Q: What does HSE06 give for Ba3CrO6 [Cmc21] (carriers: electrons)?
A: The HSE06 conduction-band effective mass in the light-mass direction is 10.36 m_e, the largest principal electron effective mass (HSE06) is 27 m_e, the assured electron density-of-states effective mass (HSE06) is 9.42 m_e, the HSE06 Fermi surface complexity factor for electrons is 0.9, the assured Fermi surface complexity factor for electrons from HSE06 is 0.9 and the smallest HSE06-calculated vertical energy difference between the electron band and the next band near the CB edge is 0.00 eV.

Q: What does HSE06 give for In2AsP [P-4m2] (carriers: electrons)?
A: The HSE06 conduction-band effective mass in the light-mass direction is 0.05 m_e, the largest principal electron effective mass (HSE06) is 0.06 m_e, the assured electron density-of-states effective mass (HSE06) is 0.05 m_e, the HSE06 Fermi surface complexity factor for electrons is 0.9, the assured Fermi surface complexity factor for electrons from HSE06 is 0.9 and the smallest HSE06-calculated vertical energy difference between the electron band and the next band near the CB edge is 1.34 eV.

Q: What does HSE06 give for Ba2 O5 Y2 [C2/m] (carriers: electrons)?
A: The HSE06 conduction-band effective mass in the light-mass direction is 0.56 m_e, the largest principal electron effective mass (HSE06) is 0.94 m_e, the assured electron density-of-states effective mass (HSE06) is 1.13 m_e, the HSE06 Fermi surface complexity factor for electrons is 2, the assured Fermi surface complexity factor for electrons from HSE06 is 2 and the smallest HSE06-calculated vertical energy difference between the electron band and the next band near the CB edge is 1.64 eV.